{"formula": "one S atom on free-standing pristine monolayer 1H-WS2", "case": "where it lands", "xc": "HSE06-D3(BJ) on r2SCAN+rVV10 geometries", "calculated gap between the highest occupied and lowest unoccupied states at Γ for a sheet supercell of 81 atoms [eV]": 2.28}
{"formula": "gas-phase reaction SiMe3(NEtMe) → SiMe3 + NEtMe", "xc": "ωB97M-V//PBE0-D3(BJ)", "remark": "not checked against measurements", "BDE_298 [kJ mol⁻¹]": 400.8, "reaction free energy at 298 K and 1 bar [kJ mol⁻¹]": 344, "reaction free energy at 500 K and 1 bar [kJ mol⁻¹]": 305, "reaction free energy at 700 K and 1 bar [kJ mol⁻¹]": 267}
{"formula": "amorphous In-Y oxide (In:Y = 5:1)", "xc": "HSE06", "remark": "a learned potential made the glass; not checked against measurements", "valence band maximum (VBM) composition, In part [%]": 6, "valence band maximum (VBM) composition, Y part [%]": 1, "valence band maximum (VBM) composition, O part [%]": 93}
{"formula": "a-HfO2 with an OH site density of 6.7 sites/nm²", "case": "reaction O-H* + SnCl4 → O-SnCl3* + HCl, 1.19 nm² cell", "xc": "r2SCAN+rVV10", "remark": "one patch of a glass that a learned potential made; the saddle may be that of another motion", "dTS(H–Cl) of the bond formed in the reaction [Å]": 1.29, "dTS(Sn–O) of the bond formed in the reaction [Å]": 1.94, "O–H separation at the saddle point for the bond that breaks [Å]": 3.06, "Sn–Cl separation at the saddle point for the bond that breaks [Å]": 2.94, "lower bound for the imaginary normal-mode frequency of the first-order saddle point [cm^-1]": 99, "zero-point vibrational energy (ZPVE) correction to the transition-state energy vs separated reactants [eV]": -0.04}
{"formula": "first transition state (TS1) for HF2⁻ attack on TiF3-OTi(OH)3 (a cluster representing TiO2) leading to Ti–O bond rupture in water", "case": "3 further explicit waters, etchant at 1 mol/L, a path on which the metal first binds the new group; at this point: Ti-F forms and H transfer", "xc": "ωB97M-V/SMD//B3LYP-D4", "Ti–O(leaving group) Wiberg bond index": 1.14, "IAO charge on the central Ti atom [e]": 1.61, "leaving O atom charge (IAO) [e]": -0.70, "Wiberg bond order of the Ti–F bond being formed": 0.03}
{"formula": "clean (110) surface of molybdenum", "case": "surface Mo atom (bonded to 10 Mo, and to Cl of the adsorbate; level with the adsorbate-free surface's top heavy atom; one of 5 alike) beside reacted TaCl5 (split into Cl3Ta (on Mo) and 2 × Cl (on Mo)), coverage 0.89 per nm²", "xc": "RPBE ΔSCF on r2SCAN+rVV10 geometries", "remark": "its lab check passed, but had no case like this; other products may be lower", "Mo 3d5/2 core-level binding energy relative to EF (calibrated against one experimental peak) [eV]": 227.73, "Mo 3d5/2 chemical shift referenced to the substrate's own Mo 3d5/2 line [eV]": -0.17}
{"formula": "reaction OsO2Cl(g) → OsOCl(g) + O(g)", "xc": "B2GP-PLYP-D3(BJ)//ωB97X-D3(BJ)", "remark": "not checked against measurements; includes a large, rough spin-orbit shift", "bond strength (BDE, 0 K) [eV]": 6.17}
{"formula": "S on Sn's site in free-standing monolayer SnS (puckered)", "xc": "HSE06", "remark": "the same atoms are lower as another defect; such sites, shapes and spins missed their lab check", "net spin polarization N_↑ − N_↓ in the +2 charge state [Bohr magnetons]": 0.0, "net spin polarization N_↑ − N_↓ in the +1 charge state [Bohr magnetons]": 1, "net spin polarization N_↑ − N_↓ in the 0 charge state [Bohr magnetons]": 0.0, "net spin polarization N_↑ − N_↓ in the -1 charge state [Bohr magnetons]": 1, "net spin polarization N_↑ − N_↓ in the -2 charge state [Bohr magnetons]": 0.0}
{"formula": "LiNbO3", "sg": "R3c", "case": "LiNbO3-type structure, in tension along [10-11], other stresses relaxed", "xc": "r2SCAN", "remark": "the structure may change to another form before the highest stress; past the first instability in r2SCAN", "interatomic distance of the most elongated Li-O neighbor pair at 22.5% strain in tension [Å]": 3.398}
{"formula": "H out-diffusion at Si-terminated CoSi2(111)", "case": "the most weakly bound atom of an adsorbed layer of 10.1 H atoms/nm² (5 per cell), with the others left on the surface, from its most stable site up to 2.58 Å deep to that on the surface, no tunneling", "xc": "rev-vdW-DF2 + harmonic transition-state theory", "remark": "not checked against measurements; the thin clean slab is slightly more stable with its upper planes slid; rough, as the saddle is mainly a motion of other atoms; the saddle leads to a state with another adatom moved", "log10 of the rate coefficient in 1/s at 200 °C": 8.4, "log10 of the rate coefficient in 1/s at 300 °C": 9.3, "log10 of the rate coefficient in 1/s at 400 °C": 9.8}
{"formula": "amorphous phase of In-Ga-Zn-O with 10:1:1 cation stoichiometry", "case": "O atom (bonded to 3 In at 2.10 to 2.19 Å), defect-free, quenched sample 2", "xc": "r2SCAN with semicore states", "remark": "such values missed their lab check; a learned potential made the glass", "NQCC C_Q for ¹⁷O [MHz]": 4.02}
{"formula": "diamond cubic Si", "sg": "Fd-3m", "case": "S on Si's site next to interstitial C, net spin 1 μB at charge +1 and 0 μB at charge 0", "xc": "HSE06", "remark": "the same atoms are lower as another defect; such barriers missed their lab check, and real ones can be far lower", "ΔEb for electron capture, q = +1 (classical, from potential energy curves along the configuration coordinate) [eV]": 1.75, "Marcus barrier height for electron trapping at the defect with charge +1 [eV]": 1.69, "hole capture barrier from Marcus theory (initial charge state 0) [eV]": 0.01}
{"formula": "amorphous phase of In-Ga-Zn-O with 4:1:1 cation stoichiometry", "case": "O atom (neighbours Ga at 1.88 Å (which has 4 O), In at 2.10 Å (5 O), In at 2.11 Å (4 O); 2.62 Å from the defect) at an O vacancy (charge 0; the missing O was bonded to 4 In; nearest metals In at 1.7 Å, In at 1.9 Å, In at 2.4 Å, In at 2.7 Å and In at 3.5 Å), 1 eV broadening, energy scale calibrated to ZnO's measured peak", "xc": "r2SCAN with half a core hole", "remark": "such values missed their lab check; a learned potential made the glass", "photon energy at which the O K-edge absorption cross section first reaches 0.25 Mb [eV]": 531.67, "O K-edge XAS centroid (528–548 eV) [eV]": 538.42, "oxygen K-edge absorption peak energy (1st of 2 peaks) [eV]": 535.8, "E_peak (O K-edge XAS, 2nd of 2 peaks) [eV]": 545.1}
{"formula": "otherwise H-saturated 4H-SiC(000-1)", "case": "reaction SiH2(g) + CH3* → CH2(SiH3)* (insertion in a surface bond) at a surface C atom, a neighbouring C bears H, 0.98 nm² cell", "xc": "ωB97M-V//r2SCAN+rVV10 with a CCSD(T) cluster correction", "remark": "not checked against measurements; a structure isn't fully relaxed", "apparent barrier referenced to separated reactants [eV]": 0.59}
{"formula": "gas-phase reaction P(NEtMe)3 → P(NEtMe)2 + NEtMe", "xc": "ωB97M(2)//PBE0-D3(BJ)", "remark": "not checked against measurements", "BDE_298 [kJ mol⁻¹]": 293.8}
{"formula": "(100) face of bare copper", "case": "ordered monolayer of the carboxylic acid C12H24O2 (R-COOH → RCOO* + ½ H2, R = undecyl), 3.94 molecules per nm², 1 per cell", "xc": "rev-vdW-DF2", "remark": "this kind of calculation missed its lab check", "adlayer thickness from the outermost atom of the uncoated surface to that of the adsorbates, disregarding hydrogen [Å]": 11.9}
{"formula": "Mo adatom on Al/Mo-terminated A15 Mo3Al(100)", "case": "ideal cut, lowest-energy termination", "xc": "r2SCAN", "remark": "not checked against measurements; a lower path may exist; may include the magnetism of the slab's underside; uses lower magnetic states in which it wasn't relaxed; this ideal face wouldn't be stable in equilibrium", "Vineyard attempt frequency (along the slower of two perpendicular surface axes) [THz]": 1.5, "magnitude of the saddle's imaginary frequency (along the slower of two perpendicular surface axes) [THz]": 2.1}
{"formula": "SiMe3(NMe2) adsorbed on α-cristobalite SiO2(101) with 4.9 F per nm²", "case": "coverage 0.61 per nm², intact", "xc": "r2SCAN+rVV10", "shortest bond from adsorbate N to surface Si [Å]": 2.07, "largest change in Si-N bond length on adsorption [Å]": 0.120, "largest change in C-N bond length on adsorption [Å]": 0.043, "largest change in Si-C bond length on adsorption [Å]": -0.019}
{"formula": "aqueous cleavage of the Sn-O bond of Sn(OH)3-OGa(OH)2(H2O) (a cluster model of an oxide of In, Ga, Zn or Sn, such as IGZO or ITO) by F⁻", "case": "3 further explicit waters, etchant at 1 mol/L, a path on which the metal first binds the new group", "xc": "ωB97M-V/SMD//B3LYP-D4", "remark": "this method missed its lab check; the change with temperature is unreliable; the metal has fewer neighbors than in many solids, so may react far more easily than its film; the metal may hold too few waters; ωB97M-V's barriers on metals are below measured ones; forms with a further bridge, which can be much lower, were left out", "Gibbs energy of activation at 80 °C taken as the largest increase from the reactants or any preceding minimum [kJ mol⁻¹]": 48.1, "log10 k (Eyring, per bond, k in s⁻¹, 80 °C, 1 M etchant)": 5.8}
{"formula": "dissociative electron ionisation of an isolated FeI3 molecule giving neutral FeI2, I⁺ and 2 outgoing electrons", "xc": "ωB97M-V//ωB97X-D3(BJ)", "remark": "not checked against measurements; unsure, as CCSD(T) disagrees; includes a large, rough spin-orbit shift", "thermochemical threshold at 0 K [eV]": 11.21}
{"formula": "rutile GeO2", "case": "N_O, charge 0, spin 1/2, about C2v symmetry, nucleus: Ge with 5 O at 1.88 to 1.89 Å and 1 N at 1.93 Å, 1.93 Å from the atom with the most spin", "xc": "HSE06", "⁷³Ge NQCC (eQV_zz/h) [MHz]": -15.2, "electric field gradient asymmetry parameter": 0.35, "Voronoi spin population of the atom [electrons]": -0.007, "Ns↑ − Ns↓ in the atom's PAW sphere [electrons]": -0.005, "integrated p spin density inside the atomic PAW sphere [electrons]": -0.009}
{"formula": "Ru(0001) surface with a 1/4 ML p(2×2) oxygen adlayer in hcp hollow sites", "case": "W atom (bonded to 6 F, and to O of the surface) of intact adsorbed WF6, coverage 0.99 per nm²", "xc": "r2SCAN ΔSCF on r2SCAN+rVV10 geometries", "remark": "not checked against measurements; partly dissociated, with a bond stretched by over 18%; a bond of the surface opens; less sure for a transition metal in a compound", "shift in W 4f7/2 core ionisation energy (binding energy plus adsorbate-free surface work function) relative to tungsten attached to 6 F in WF6 gas [eV]": -5.78, "initial-state W 4f7/2 CLS vs W bonded to 6 F in WF6(g), after adding Φ of the adsorbate-free surface [eV]": -2.44, "screening contribution to the W 4f7/2 binding energy shift with respect to W bound to 6 F in gaseous WF6, with the work function of the adsorbate-free surface added [eV]": -3.34}
{"formula": "β-Si3N4", "sg": "P63/m", "case": "Pd_Si, net spin 2 μB at charge 0 and 3 μB at charge -1", "xc": "HISS", "remark": "the spin is unsure; such values missed their lab check", "reorganisation energy λ for q = 0, starting at the q = -1 equilibrium geometry [eV]": 0.67, "SHR in charge state 0, from the geometry of charge state -1": 14, "effective harmonic phonon energy of the q = 0 potential energy curve in the 0/-1 configuration coordinate diagram [meV]": 37, "reorganisation energy λ for q = -1, starting at the q = 0 equilibrium geometry [eV]": 0.83, "SHR in charge state -1, from the geometry of charge state 0": 17, "effective harmonic phonon energy of the q = -1 potential energy curve in the 0/-1 configuration coordinate diagram [meV]": 40}
{"formula": "p(2×2)-O/Ir(111) (0.25 ML, fcc hollow)", "case": "surface Ir atom (bonded to 9 Ir, and to O of the adsorbate; 1.2 Å below the adsorbate-free surface's top heavy atom) beside intact adsorbed H2O, coverage 0.98 per nm²", "xc": "r2SCAN on r2SCAN+rVV10 geometries", "initial-state Bader charge of Ir (no core hole) [e]": 0.11, "final-state Bader charge of Ir, including the core-hole charge [e]": -0.05}